Computed values

WSi₂ (#139), C11b-type, sheared along [100] on the (011) plane, remaining stresses relaxed to zero by DFT (r2SCAN) => length of the most stretched W–Si bond at 0% shear strain 2.610 angstrom, length of the most stretched W–Si bond at 1.4% shear strain 2.627 angstrom, length of the most stretched W–Si bond at 3.5% shear strain 2.655 angstrom, length of the most stretched W–Si bond at 7% shear strain 2.706 angstrom, length of the most stretched W–Si bond at 10.5% shear strain 2.765 angstrom, length of the most stretched W–Si bond at 14% shear strain 2.846 angstrom